First-principles data

DFT (r2SCAN) gives the (10-14) surface plane of MgSnN2 (space group R-3m) an ionization potential of 4.66 eV.

r2SCAN+rVV10 predicts that the (20-1) surface plane of SiO2 (space group C2) has an ionization potential of 8.62 eV. As measured, SiO2 (amorphous) has an ionisation energy of 9.4 eV.

r2SCAN+rVV10 gives the (100) surface plane of C12H8N4S2 (space group P2_1/c) an ionization potential of 3.66 eV.

r2SCAN+rVV10 predicts that the (100) surface plane of BNO4 (space group P2_1/c) has an ionization potential of 8.07 eV.

r2SCAN+rVV10 predicts that the (100) surface of NiTe3O8 (space group Ia-3) (no spin) has an ionization potential of 5.27 eV.

DFT (r2SCAN) gives the (110) surface of SrCdI4 (space group Cmcm) an ionization potential of 6.83 eV.

DFT (r2SCAN) predicts that the (101) surface plane of Cs3SI (space group Pnma) has an ionization potential of 2.77 eV.

DFT (r2SCAN) gives the (0001) surface plane of Ba3(AsO4)2 (space group R-3m) an ionization potential of 4.88 eV.

DFT (r2SCAN) predicts that the (110) surface plane of GeTcO4 (space group P2/c) has an ionization potential of 6.63 eV.

DFT (r2SCAN) predicts that the (110) surface plane of Na4SnO4 (space group P-42_1c) has an ionization potential of 4.46 eV.

r2SCAN+U gives the (251) surface of La5Cr5O14 (space group C2/c) an ionization potential of 3.57 eV.

r2SCAN+rVV10 predicts that the (100) surface plane of Tc2OBr2Cl4 (space group C2/m) has an ionization potential of 6.53 eV.